Calculated properties

the aqueous cleavage of the Si-O bond of Si(CH3)3-OSi(OH)3 (a cluster model of a silylated oxide or low-k film) by two HF, 3 further explicit waters, etchant at 1 mol/L, its parts already together, direct path with no adduct by ωB97M-V/C-PCM//B3LYP-D4 (remark: this method missed its lab check; the change with temperature is unreliable) → base-10 logarithm of the per-bond Eyring rate in s⁻¹ at 80 °C and a pre-associated etchant concentration of 1 mol L⁻¹ -4.6
the aqueous oxidation of the Si-Si bond of SiH2(SiH3)-SiH3 (a cluster model of silicon) by H2SO5, 3 further explicit waters, etchant at 1 mol/L, its parts already together, one-step oxidation by LC-ωPBE-D3(BJ)/SMD//B3LYP-D4 (remark: this method missed its lab check; the change with temperature is unreliable) → base-10 logarithm of the per-bond Eyring rate in s⁻¹ at 80 °C and a pre-associated etchant concentration of 1 mol L⁻¹ -11.3, base-10 logarithm of the per-bond Eyring rate in s⁻¹ at 130 °C and a pre-associated etchant concentration of 1 mol L⁻¹ -9.3
H3PO4-aided reaction of Si(NH2)3-N(SiH3)2 (SiN cluster model) with liquid water to break the Si-N bond, 3 additional explicit water molecules, 1 M etchant, associative mechanism by PBE0-D3(BJ)/SMD//B3LYP-D4 (remark: this method missed its lab check; the change with temperature is unreliable; probably overstates the barrier, as another protonated group would leave first; ωB97M-V's Si-N barriers are far below those from measured etch rates) → base-10 logarithm of the per-bond Eyring rate in s⁻¹ at 80 °C and an etchant concentration of 1 mol L⁻¹ -0.8, base-10 logarithm of the per-bond Eyring rate in s⁻¹ at 160 °C and an etchant concentration of 1 mol L⁻¹ 1.9
the aqueous cleavage of the Si-O bond of Si(OH)3-OAl(OH)3⁻ (a cluster model of a silicate of Al) by OH⁻, 3 further explicit waters, etchant at 1 mol/L, associative path by PBE0-D3(BJ)/SMD//B3LYP-D4 (remark: this method missed its lab check; the change with temperature is unreliable; continuum solvation is poor at so high a charge; the metal has fewer neighbors than in many solids, so may react far more easily than its film; the metal may hold too few waters; forms with a further bridge, which can be much lower, were left out) → base-10 logarithm of the per-bond Eyring rate in s⁻¹ at 80 °C and an etchant concentration of 1 mol L⁻¹ -0.5
the aqueous cleavage of the Si-Ge bond of SiH2(OH)-Ge(SiH3)3 (a cluster model of SiGe) by HF, 3 further explicit waters, etchant at 1 mol/L, associative path by ωB97M-V/C-PCM//B3LYP-D4 (remark: this method missed its lab check; the change with temperature is unreliable; ωB97M-V's barriers for Ge and SiGe are far above those from measured etch rates) → base-10 logarithm of the per-bond Eyring rate in s⁻¹ at 80 °C and an etchant concentration of 1 mol L⁻¹ 1.4
the aqueous cleavage of the Si-O bond of SiH3-OH by HF2⁻, 3 further explicit waters, etchant at 1 mol/L, associative path by LC-ωPBE-D3(BJ)/SMD//B3LYP-D4 (remark: this method missed its lab check; the change with temperature is unreliable) → base-10 logarithm of the per-bond Eyring rate in s⁻¹ at 80 °C and an etchant concentration of 1 mol L⁻¹ 2.3
H2SO4-aided reaction of Si(NH2)2(OH)-NHSiH3 (SiN cluster model) with liquid water to break the Si-N bond, associative route in 1 M pre-associated etchant with 3 extra explicit solvent waters by ωB97M-V/C-PCM//B3LYP-D4 (remark: this method missed its lab check; the change with temperature is unreliable; probably overstates the barrier, as another protonated group would leave first; ωB97M-V's Si-N barriers are far below those from measured etch rates) → base-10 logarithm of the per-bond Eyring rate in s⁻¹ at 80 °C and a pre-associated etchant concentration of 1 mol L⁻¹ 5.9, base-10 logarithm of the per-bond Eyring rate in s⁻¹ at 160 °C and a pre-associated etchant concentration of 1 mol L⁻¹ 7.0
HF2⁻-mediated Si–N bond breaking in the Si(NH2)2F-NHSiH3 cluster model of silicon nitride in water, 3 additional explicit water molecules, 1 M etchant, associative mechanism by DLPNO-CCSD(T)/CBS//B3LYP-D4 plus ωB97M-V/SMD solvation (remark: this method missed its lab check; the change with temperature is unreliable; probably overstates the barrier, as another protonated group would leave first; another path, with a much lower barrier, may be taken instead; ωB97M-V's Si-N barriers are far below those from measured etch rates) → base-10 logarithm of the per-bond Eyring rate in s⁻¹ at 80 °C and an etchant concentration of 1 mol L⁻¹ 3.9
the aqueous cleavage of the Si-N bond of Si(OH)-NH at a corner of the cage Si4(NH)6, whose other corners bear H (a cluster model of silicon nitride) by OH⁻, 3 further explicit waters, etchant at 1 mol/L, associative path by ωB97M-V/C-PCM//B3LYP-D4 (remark: this method missed its lab check; the change with temperature is unreliable; ωB97M-V's Si-N barriers are far below those from measured etch rates) → base-10 logarithm of the per-bond Eyring rate in s⁻¹ at 80 °C and an etchant concentration of 1 mol L⁻¹ 3.0
H3O⁺-promoted hydrolysis of the Si–N bond of the Si3N4 model cluster Si(NHSiH3)2F-NHSiH3 in water, 3 additional explicit water molecules, 1 M etchant, associative mechanism by ωB97M-V/C-PCM//B3LYP-D4 (remark: this method missed its lab check; the change with temperature is unreliable; ωB97M-V's Si-N barriers are far below those from measured etch rates) → base-10 logarithm of the per-bond Eyring rate in s⁻¹ at 80 °C and an etchant concentration of 1 mol L⁻¹ 4.0, base-10 logarithm of the per-bond Eyring rate in s⁻¹ at 160 °C and an etchant concentration of 1 mol L⁻¹ 3.5
aqueous Si(OSiH3)2Cl-OSiH3 + F⁻ reaction (Si–O cleavage, SiO2 cluster model), 3 additional explicit water molecules, 1 M etchant, associative mechanism by ωB97M-V/C-PCM//B3LYP-D4 (remark: this method missed its lab check; the change with temperature is unreliable; a lower path may exist) → base-10 logarithm of the per-bond Eyring rate in s⁻¹ at 80 °C and an etchant concentration of 1 mol L⁻¹ -2.1
aqueous cleavage of the Si-N bond of Si(OH)2-NH in the ring Si(OH)2NH(SiH2NH)2 (a cluster model of silicon nitride) by water, direct reaction in pure water with 3 more waters included explicitly, no intermediate adduct by PBE0-D3(BJ)/SMD//B3LYP-D4 (remark: this method missed its lab check; the change with temperature is unreliable; ωB97M-V's Si-N barriers are far below those from measured etch rates) → log10 of the reaction rate per bond in 1/s from the Eyring equation for pure water at 80 °C -2.3, log10 of the reaction rate per bond in 1/s from the Eyring equation for pure water at 160 °C -1.1